r²SCAN with a full core hole run on amorphous multicomponent oxide with In, Ga and Zn cations in a mole ratio of 4:2:3, O atom (neighbours Zn at 1.94 Å (which has 4 O), Zn at 2.06 Å (4 O), In at 2.15 Å (5 O), In at 2.21 Å (5 O)), no defects, quench #5, broadening = 1 eV, energy calibrated to expt. ZnO peak (remark: such values missed their lab check; a learned potential made the glass) finished: onset of the O K-edge absorption (where the cross-section reaches 0.25 Mb) = 531.50 eV, centroid of the O K-edge absorption (over 528 to 548 eV) = 538.54 eV, peak energy of the O K-edge absorption (1st of 5 peaks) = 533.7 eV, peak energy of the O K-edge absorption (2nd of 5 peaks) = 535.4 eV, peak energy of the O K-edge absorption (3rd of 5 peaks) = 537.5 eV, peak energy of the O K-edge absorption (4th of 5 peaks) = 541.9 eV
r²SCAN run on wurtzite GaN, B-Sn pair (B_Ga–Sn_Ga), charge +1, C1 symmetry, local vibrational mode: the 3rd highest of 7 (remark: may lie within the host's longitudinal optical band) finished: harmonic wavenumber = 756 cm-1, harmonic wavenumber (¹⁰B in place of ¹¹B at the defect's B) = 768 cm-1
LDA on r²SCAN+rVV10 geometries run on brookite TiO2(001) (Pbca, free-standing slab, 6 cation layers), (a, b, c) = (9.2, 5.4, 5.1) Å for indexing, 2:1 Cl-for-O exchange on both faces, 1 O replaced per face per 50 Å² cell (remark: not checked against measurements) finished: surface energy (mean of both faces, relative to the crystal and free HCl and H2O at 0 K) = 0.74 J/m², energy change from the bare film (per O replaced by 2 Cl, taking up HCl and giving off H2O, negative if favorable) = -1.823 eV, magnitude of the difference between its faces' vacuum levels = 0.00 eV
LAK on r²SCAN geometries run on amorphous In-Ga-Zn oxide (In:Ga:Zn = 3:1:1), In atom (bonded to 5 O; 2.50 Å from the defect) at an O vacancy with one H 2.8 Å away (charge -1; as H on metal; the missing O was bonded to 3 In and 1 Ga; the metals nearest to the vacant site are Ga at 1.4 Å, In at 2.0 Å, In at 2.5 Å, In at 3.6 Å and Ga at 3.9 Å) (remark: such values missed their lab check, which had only other elements; a learned potential made the glass; metals trap two of the electrons, and in HSE06 such forms are almost never as stable as charge +1) finished: quadrupole coupling C_Q of ¹¹⁵In = -211 MHz
r²SCAN+rVV10 run on unbroken Hf-O bond near the interface between amorphous HfO2 and a single WS2 layer, 2.2 Å into the amorphous HfO2 from interface 1, total charge 0, reaction: Hf-O + HF → Hf-F + H-O (remark: one path at one site in one model; a doubtful saddle; no saddle lies above both ends; not checked against measurements) finished: reverse barrier = 1.31 eV
r²SCAN run on amorphous In-Ga-Zn oxide (In:Ga:Zn = 1:4:1), In atom (bonded to 5 O; 3.57 Å from the defect) at interstitial H (charge -1; as H on metal; nearest metals In at 1.8 Å, In at 3.0 Å, Ga at 3.1 Å, Ga at 3.2 Å and Ga at 3.2 Å) (remark: not checked against measurements; a learned potential made the glass; usually not the lowest form at this charge; includes a lasting rearrangement of the glass; without the cell's charged background, about 0.2 eV higher per unit of positive charge; with the core hole its sign may differ) finished: initial-state In 1s binding-energy shift (relative to its element's mean in the defect-free film) = 0.36 eV, initial-state In 1s binding-energy shift (relative to the same atom without the defect) = -0.23 eV
RPBE on r²SCAN geometries run on orthorhombic TiSi2 in No. 63, Zr diffusing by the vacancy mechanism, on the Ti site, paired with a V_Ti, axes a < c < b, rich limits from the pure elements or spontaneous vacancy formation, competing phases ignored (remark: the same calculation in r2SCAN missed its lab check; an upper bound; diffusion in real samples may be far faster) finished: activation energy of diffusion with equilibrium vacancies (Ti-rich) = 7.49 eV, activation energy of diffusion with equilibrium vacancies (Si-rich) = 6.11 eV
RPBE//r²SCAN+rVV10 run on initially clean W(110) after adsorption of 1.2 S atoms per nm², in-plane supercell area: 0.85 nm2 (remark: r2SCAN+rVV10 missed its lab check on level shifts) finished: work function = 4.65 eV, change in work function from the unmodified surface = 0.01 eV